Simulation summary

When a Si atom (bonded to 3 O and C, and to O of the surface) of intact adsorbed Si(nPr)(OMe)3 on hydroxylated monoclinic ZrO2(-111), with 4.5 bridging OH per nm² (coverage 0.75 per nm²) is calculated with r2SCAN+rVV10 (remark: a bond of the surface opens), the minimum Si–O bond length is 1.71 Å, the Si-O bond length (max) is 1.83 Å, the Si-C bond distance is 1.90 Å, the bond length between adsorbate Si and surface O is 1.73 Å and the height along the surface normal, measured from the adsorbate-free slab's topmost heavy atom is 0.9 Å.